Calculated properties

| formula | symmetry | functional | computed Eg (monolayer) [eV] |
|---|---|---|---|
| monoclinic KNH₂SeO₃ | P2₁/c | DFT-HSE06 | 6.01 |
| AuGaTe2 | Ibam | DFT-HSE06 | 1.84 |